Simulation summary

alpha-cristobalite SiO₂ (101) surface carrying 4.9 × 10¹⁴ single silanols/cm², band of the rock of CH3 bonded to C (mixed with the C-C stretch of CH3 bonded to C; the 4th highest in wavenumber of 5 such; 2 modes per cell) at the reacting site after the step O-HfCl3* + tBuOH → O-HfCl2(OtBu)* + HCl (earlier: HfCl4 binds at O-H and loses Cl as HCl), 1.6 nm² cell
functional: rev-vdW-DF2
remark: not checked against measurements; the product may have lower forms
infrared intensity (per cell, field normal to the surface): 11 km/mol